Na₂AgAuF₈ in Fmmm, #69 / DFT-HSE06 (remark: doubtful: it includes the strain energy of another functional's geometry) / alloy formation enthalpy from the I4/mcm parent compounds NaAgF₄ and NaAuF₄ 0.742 meV per atom